Formula	Symmetry	Functional	Result
AlZnCu₂	Pmm2	r²SCAN	mean Bader charge (Cu) -0.68 e; mean Bader charge (Zn) 0.06 e; mean Bader charge (Al) 1.30 e
RuSe₂ (ruthenium diselenide)	Pnnm	r²SCAN	mean Bader charge (Ru) 0.43 e; mean Bader charge (Se) -0.21 e
CuIrZr₄	I422	r²SCAN	mean Bader charge (Zr) 0.85 e; mean Bader charge (Ir) -2.26 e; mean Bader charge (Cu) -1.15 e
Zr₆PtN₄	Cmcm	r²SCAN	mean Bader charge (Pt) -2.48 e; mean Bader charge (Zr) 1.72 e; mean Bader charge (N) -1.97 e
Ru₅Sc₂B₂Sb	P4/mbm	r²SCAN	mean Bader charge (Sc) 1.61 e; mean Bader charge (Ru) -0.56 e; mean Bader charge (B) -0.32 e; mean Bader charge (Sb) 0.23 e
FeTaZr	Amm2	r²SCAN	mean Bader charge (Zr) 1.26 e; mean Bader charge (Ta) -0.34 e; mean Bader charge (Fe) -0.92 e
CeCm4N5	R-3m	r²SCAN	mean Bader charge (Ce) 1.83 e; mean Bader charge (Cm) 1.73 e; mean Bader charge (N) -1.75 e
In₂Pd₂La	P2₁/m	r²SCAN	mean Bader charge (La) 1.58 e; mean Bader charge (Pd) -0.98 e; mean Bader charge (In) 0.19 e
Ba(ClO3)2·H2O	C2/c	r²SCAN	mean Bader charge (Ba) 1.74 e; mean Bader charge (H) 0.62 e; mean Bader charge (Cl) 2.19 e; mean Bader charge (O) -1.05 e
Ba₂PuO₁₀P₂	C2/m	r2SCAN+U	mean Bader charge (Ba) 1.71 e; mean Bader charge (Pu) 2.78 e; mean Bader charge (P) 3.86 e; mean Bader charge (O) -1.39 e
Tl₃SbS₃	R3m	r2SCAN+rVV10	mean Bader charge (Tl) 0.55 e; mean Bader charge (Sb) 1.15 e; mean Bader charge (S) -0.94 e
SnAu₂CaGe	P4/nmm	r²SCAN	mean Bader charge (Ca) 1.48 e; mean Bader charge (Au) -0.94 e; mean Bader charge (Sn) 0.29 e; mean Bader charge (Ge) 0.10 e